Calculated properties

We ran LDA on LiLaTe₂ [R3̄m, No. 166] and found that its average electron effective mass is 0.37 m_e.
We ran r2SCAN on Be₂CdZn₃Se₆ [P3m1, No. 156] and found that its average electron effective mass is 0.16 m_e.
We ran r2SCAN on Mg₂SeTe [R3̄m, No. 166] and found that its average electron effective mass is 0.26 m_e.
We ran r2SCAN on ZnIn₂HfO₆ [R3, No. 146] and found that its average electron effective mass is 0.30 m_e.
We ran r2SCAN on In₃Ga₂AlSb₆ [Pmm2, No. 25] and found that its average electron effective mass is 0.03 m_e.
We ran HSE06 on Na₂YAgBr₆ [R3, No. 146] and found that its average electron effective mass is 0.45 m_e.
When LaPdSb [F4̄3m, No. 216] is calculated with AM05, the average electron effective mass is 0.43 m_e.
When SnGeO₃ [R3, No. 146] is calculated with LDA, the average electron effective mass is 1.13 m_e.
We ran HLE17 on CuAgGa₂S₂Se₂ [P1, No. 1] and found that its average electron effective mass is 0.18 m_e.
We ran PBEsol on Rb₂NaLiTe₂ [P4̄m2, No. 115] and found that its average electron effective mass is 0.22 m_e.
We ran LDA on Cs₃Ag₂AuCl₆ [C2/m, No. 12] and found that its average electron effective mass is 0.62 m_e.
When In₃GaAl₂As₆ [Pmm2, No. 25] is calculated with mBEEF, the average electron effective mass is 0.06 m_e.